DFT results

According to r2SCAN+SOC, a neutral C vacancy (site 1 of 2) in Zr8C3N4 (space group C2/m) (30-atom cell) has a density of states N(E) averaged over approximately EF ± 0.4 eV of 0.293 states/eV per atom. At the r2SCAN level, the (110) surface of Ti4WRu3 (space group P4/mmm) (8.6 Å film) shows a work function of 4.6 eV. At the HSE06 level, Ge substituting for Al (site 2 of 3) in InAl5As6 (space group P-4m2) (10% Ge) shows a computed largest eigenvalue gap in the neighborhood of the Fermi level of 1.097 eV and a computed energy gap between occupied and unoccupied states of 0.000 eV. At the PET-OMat-S (machine-learned potential) level, AgIn2SbTe2 (space group Cmc21) shows a formation energy from the elements of -0.2 eV per atom.